formula & functional & remark & result \\
\hline
selenium adatom on a free-standing trigonal-prismatic (2H) MoS$_{2}$ monolayer & rev-vdW-DF2 & not checked against measurements & E^f[X^0] with μ_Se fixed at bulk elemental Se 1.18 eV \\
free-standing 2H-WSe$_{2}$ monolayer containing Ti_W beside V_Se & rev-vdW-DF2 & a lower bound, as the guest's own compounds aren't counted; not checked against measurements & neutral defect formation energy under W-rich conditions, with μ_Ti referenced to hcp Ti 1.18 eV; neutral defect formation energy under Se-rich conditions, with μ_Ti referenced to hcp Ti 0.44 eV \\
free-standing 2H-WS$_{2}$ ML with Ta at one W site and an H atom adsorbed beside it & HSE & the same atoms are lower as another defect; a lower bound, as the guest's own compounds aren't counted; not checked against measurements & charge-neutral defect formation energy for tungsten-rich growth, with tantalum from the body-centered cubic metal and hydrogen from H$_{2}$ gas -0.31 eV; charge-neutral defect formation energy for sulfur-rich growth, with tantalum from the body-centered cubic metal and hydrogen from H$_{2}$ gas -3.06 eV \\